Computed values

DFT-HSE06 gives strontium- and germanium-codoped wurtzite AlN, with 8.33% and 8.33% of cation sites occupied, respectively (stress-free, one quasi-random Al40Sr4Ge4N48 cell, single domain) (remark: not checked against measurements) a piezoelectric constant e33 of 1.32 C m⁻², a piezoelectric constant e31 of -0.45 C m⁻², a piezoelectric constant e15 of -0.40 C m⁻² and a thin-film piezoelectric stress constant e31,f (clamped) of -0.88 C m⁻².
DFT (LDA) gives polar orthorhombic (Pca21) ZrO2 with Al on 18.8% of the cation sites and compensating vacancies on 4.69% of the O sites (stress-free, one quasi-random Zr26Al6O61 cell, single domain, axis 1 the long one and 3 along the polarization as counted from fluorite) (remark: not checked against measurements; the polar phase is strongly distorted; functionals disagree widely) a piezoelectric constant e33 of -0.60 C m⁻².
r2SCAN+rVV10 predicts that Zn0.67Mg0.33O (wurtzite), Zr content 2.08% of cation sites, compensating cation vacancies 2.08% of cation sites (stress-free, one quasi-random Zn30Mg16ZrO48 cell, single domain) (remark: not checked against measurements) has a piezoelectric constant e33 of 1.95 C m⁻², a piezoelectric constant e31 of -0.60 C m⁻², a piezoelectric constant e15 of -0.41 C m⁻² and a thin-film piezoelectric stress constant e31,f (clamped) of -2.13 C m⁻².
DFT (LDA) gives o-ZrO2 (Pca2₁, polar) ((111) film at +1% biaxial strain, single domain, axis 1 the long one and 3 along the polarization as counted from fluorite) (remark: not checked against measurements) a piezoelectric constant e33 of -1.64 C m⁻², a piezoelectric constant e31 of -1.43 C m⁻², a piezoelectric constant e32 of -1.73 C m⁻², a piezoelectric constant e15 of -0.23 C m⁻² and a piezoelectric constant e24 of 0.79 C m⁻².
DFT-PBEsol gives polar Pca2₁ Hf0.5Zr0.5O2 with cation-site fractions of 6.25% La and 6.25% Ta ((001) film at 0% biaxial strain, one quasi-random Hf14Zr14La2Ta2O64 cell, single domain, axis 1 the long one and 3 along the polarization as counted from fluorite) (remark: not checked against measurements) a piezoelectric constant e33 of -1.57 C m⁻², a piezoelectric constant e31 of -1.76 C m⁻², a piezoelectric constant e32 of -1.52 C m⁻², a piezoelectric constant e15 of -0.26 C m⁻² and a piezoelectric constant e24 of 0.76 C m⁻².
DFT (LDA) predicts that o-HfO2 (Pca2₁, polar) ((001) film at +3% biaxial strain, single domain, axis 1 the long one and 3 along the polarization as counted from fluorite) (remark: not checked against measurements) has a piezoelectric constant e33 of -2.35 C m⁻², a piezoelectric constant e31 of -3.04 C m⁻², a piezoelectric constant e32 of -1.87 C m⁻², a piezoelectric constant e15 of -0.63 C m⁻² and a piezoelectric constant e24 of 0.44 C m⁻².
DFT-HSE06 predicts that wurtzite Ga0.75Sc0.25N with In on 12.5% of the cation sites (stress-free, one quasi-random Ga30Sc12In6N48 cell, single domain) (remark: not checked against measurements) has a piezoelectric constant e33 of 1.44 C m⁻², a piezoelectric constant e31 of -0.50 C m⁻², a piezoelectric constant e15 of -0.27 C m⁻² and a thin-film piezoelectric stress constant e31,f (clamped) of -1.15 C m⁻².
DFT-PBEsol gives polar orthorhombic (Pca21) Hf0.5Zr0.5O2 with Be on 6.25% of the cation sites and compensating vacancies on 3.12% of the O sites (stress-free, one quasi-random Hf15Zr15Be2O62 cell, single domain, axis 1 the long one and 3 along the polarization as counted from fluorite) (remark: not checked against measurements) a piezoelectric constant e33 of -0.58 C m⁻², a piezoelectric constant e31 of -0.81 C m⁻², a piezoelectric constant e32 of -0.93 C m⁻², a piezoelectric constant e15 of 0.02 C m⁻² and a piezoelectric constant e24 of 0.79 C m⁻².
DFT-HSE06 gives polar Pca2₁ Hf0.5Zr0.5O2 with cation-site fractions of 12.5% Sc and 12.5% Nb (stress-free, one quasi-random Hf12Zr12Sc4Nb4O64 cell, single domain, axis 1 the long one and 3 along the polarization as counted from fluorite) (remark: not checked against measurements) a piezoelectric constant e33 of -1.53 C m⁻², a piezoelectric constant e31 of -2.77 C m⁻², a piezoelectric constant e32 of -1.92 C m⁻², a piezoelectric constant e15 of -0.50 C m⁻² and a piezoelectric constant e24 of 0.60 C m⁻².
DFT (LDA) gives Zn0.67Mg0.33O (wurtzite), Al content 12.5% of cation sites, compensating cation vacancies 6.25% of cation sites (stress-free, one quasi-random Zn23Mg16Al6O48 cell, single domain) (remark: not checked against measurements) a piezoelectric constant e33 of 1.65 C m⁻², a piezoelectric constant e31 of -0.63 C m⁻², a piezoelectric constant e15 of -0.45 C m⁻² and a thin-film piezoelectric stress constant e31,f (clamped) of -1.63 C m⁻².
DFT-r2SCAN predicts that Gd-substituted wurtzite GaN (16.7% cation-site substitution) ((0001) film at -3% biaxial strain, one quasi-random Ga40Gd8N48 cell, single domain) (remark: not checked against measurements) has a piezoelectric constant e33 of 0.49 C m⁻², a piezoelectric constant e31 of -0.67 C m⁻², a piezoelectric constant e15 of -0.54 C m⁻² and a thin-film piezoelectric stress constant e31,f (clamped) of -0.85 C m⁻².
DFT-PBEsol gives wurtzite GaN with Li on 8.33% of the cation sites and Hf on 16.7% of the cation sites (stress-free, one quasi-random Ga36Hf8Li4N48 cell, single domain) (remark: not checked against measurements) a piezoelectric constant e33 of 1.56 C m⁻², a piezoelectric constant e31 of -0.42 C m⁻², a piezoelectric constant e15 of -0.28 C m⁻² and a thin-film piezoelectric stress constant e31,f (clamped) of -1.07 C m⁻².